First-principles data

VFeSb [F-43m, #216] was studied in r2SCAN meta-GGA, where its V/N equals 16.7 A^3/atom. SiB2CS2 [P3m1, #156] was studied in r²SCAN+rVV10, where its shear elastic modulus equals 58 GPa and its Young's modulus E equals 137 GPa. Within HSE06 hybrid DFT, Al2B3O7(OH) [Fmm2, #42] is found to have a calculated energy band gap of 7.96 eV. Within r2SCAN meta-GGA, Ta5Ge [Pm, #6] is found to have a magnetization M of 0.00 μB per atom. Within r2SCAN meta-GGA, Th2V3Tc [R-3m, #166] is found to have a V/N of 19.4 A^3/atom. Within HSE06, with r²SCAN's spin-orbit correction, Ga4AlAs5 [I-4, #82] is found to have a calculated bandgap of the PV cell absorber of 1.56 eV. Experiment gives Al0.2Ga0.8As (alloy, F-43m) a band gap of 1.7 eV (film, host layers of quantum well solar cell). MgS (magnesium sulphide) [P4_2/mmc, #131] was studied in r2SCAN meta-GGA, where its magnetization M equals 0.00 μB per atom. Within r2SCAN meta-GGA, Cs4Cu3AuTe14Se2 [P1] is found to have an ε_∞ (r2SCAN) of 10.60.